Simulation summary

C12H11Br2CuN3 in P2_1 was studied in r²SCAN+rVV10, where its N_v at 300 K equals 1.4e+20 cm⁻³, its spacing between the uppermost valence band and the next one of like spin equals 0.03 eV and its E_VBM − E_VBM(opposite spin) equals 0.02 eV.
Within r²SCAN, Ca4Pu3ZrN8 in R-3m is found to have a mean atomic volume of 14.6 Å3/atom.
La4PSe2S in P2/m was studied in r²SCAN+rVV10, where its E_form equals -2.26 eV atom⁻¹.
LaNi2Pt in R-3m was studied in r²SCAN, where its average QTAIM atomic volume of La equals 19.5 Å3, its average QTAIM atomic volume of Ni equals 13.7 Å3 and its average QTAIM atomic volume of Pt equals 19.6 Å3.
Within r²SCAN+U, BaLaBiCuO5 in P4mm is found to have a shortest Cu–O distance of 2.01 angstrom, a shortest Bi–O distance of 2.26 angstrom, a shortest La–O distance of 2.48 angstrom and a shortest Ba–O distance of 2.83 angstrom.
K2FeMo2O8·2H2O in P-1 was studied in r²SCAN+U, where its average QTAIM atomic volume of K equals 19.6 Å3, its average QTAIM atomic volume of Fe equals 9.7 Å3, its average QTAIM atomic volume of Mo equals 11.1 Å3, its average QTAIM atomic volume of O equals 17.5 Å3 and its average QTAIM atomic volume of H equals 1.8 Å3.
Zr4VN4 in I4/m was studied in r²SCAN, where its 4d-projected electron count per Zr site in the occupied bands equals 2.6, its zirconium 4d band centre (filled states only, Fermi level at zero) equals -3.72 eV, its 3d-projected electron count per V site in the occupied bands equals 3.7, its vanadium 3d band centre (filled states only, Fermi level at zero) equals -1.76 eV, its 2p-projected electron count per N site in the occupied bands equals 4.1 and its nitrogen 2p band centre (filled states only, Fermi level at zero) equals -5.28 eV.
Within HSE06, MgTe2O5 in Pbcn is found to have a theoretical smallest valence-to-conduction band separation at the same k-point of 3.37 eV, a theoretical band gap including spin-orbit coupling of 3.32 eV and a theoretical direct gap E_g,dir with spin-orbit coupling included of 3.32 eV.
La2IrSi3 in P6/mmm was studied in r²SCAN, where its real part of the dielectric function at 633 nm equals 5.5 and its absorptive part ε_2 of the complex permittivity for 633 nm light equals 22.
Within r²SCAN+U, Cu2CoF6 in Cc is found to have an effective mass of conduction electrons along a direction inclined 11° to the reciprocal lattice vector a* of 3.9 mₑ, an electron effective mass along b of 5.4 mₑ and an electron effective mass in a direction tilted 11 degrees from the c axis of 17 mₑ.
Within r²SCAN, Na2RuTeO6 in R3 is found to have a mean atomic volume of 12.6 Å3/atom.
La9In3O2 in P-3m1 was studied in r²SCAN, where its E_form equals -1.19 eV atom⁻¹.